DFT results

Q: What does HSE06 on r2SCAN geometries give for one impact of a neutral 50 eV Ar atom on α-cristobalite SiO2(101) with 4.9 F per nm² (incident along the normal, on a line that passes 0.67 Å from F 0.9 Å above the top and 1.21 Å from Si 0.6 Å below the top, slab at 0 K, at the moment of the greatest force on the projectile) (remark: not checked against measurements; one trajectory, not a mean)?
A: The E_pot − E_pot(slab at rest, projectile at ∞) is 16.04 eV.

Q: What does RPBE on r2SCAN geometries give for one impact of a neutral 75 eV Ar atom on silicon (100) (clean p(2×2) buckled-dimer starting surface, added fluorine coverage 13.5 nm⁻²) (incident along the normal, aimed at a point 0.1 Å from the middle of the widest gap between the top atoms, trajectory axis 1.44 Å from F sitting 0.5 Å below the top and 0.89 Å from Si sitting 3.5 Å below the top, slab temperature 0 K, at maximum force on the projectile) (remark: not checked against measurements; one trajectory, not a mean)?
A: The E_pot − E_pot(slab at rest, projectile at ∞) is 33.73 eV.